Computed values

[ωB97X-D3(BJ)] the gas-phase oxidative addition Rh(EtCp) + SiHCl3 → RhH(SiCl3)(EtCp): Hirshfeld charge q_Rh in reactant 1 = 0.23 e, Si–H bond length (reacting bond, second reactant) = 1.47 Å, Mayer bond order (MBO) of the reactive Si–H bond in the second reactant = 0.94, q_Hirshfeld(Si) in reactant 2 = 0.35 e
[ωB97X-D3(BJ)] gas-phase oxidative addition Rh(C2H4)(acac) + N2H4 → Rh(C2H4)(acac)(NH2)2, acac: acetylacetonate: Hirshfeld charge q_Rh in reactant 1 = 0.33 e, length of the reacting N–N bond in the second reactant = 1.42 Å, Mayer bond order of the reacting N–N bond in the second reactant = 1.08, Hirshfeld stockholder charge on the N atom where the second reactant reacts = -0.23 e
[ωB97X-D3(BJ)] gas-phase oxidative addition Rh(hfac)(CO) + SiH2Cl2 -> Rh(SiH2Cl)(hfac)Cl(CO) (hfac = hexafluoroacetylacetonate), hfac: hexafluoroacetylacetonate: Hirshfeld charge q_Rh in reactant 1 = 0.31 e, Si–Cl bond length (reacting bond, second reactant) = 2.04 Å, Mayer bond order (MBO) of the reactive Si–Cl bond in the second reactant = 1.18, q_Hirshfeld(Si) in reactant 2 = 0.35 e
[ωB97X-D3(BJ)] oxidative addition of CH3OH to Rh(C2H4)2(acac) in the gas phase, giving RhH(C2H4)2(CH3O)(acac), acac: acetylacetonate: Hirshfeld charge q_Rh in reactant 1 = 0.36 e, O–H bond length (reacting bond, second reactant) = 0.96 Å, Mayer bond order (MBO) of the reactive O–H bond in the second reactant = 0.98, q_Hirshfeld(O) in reactant 2 = -0.26 e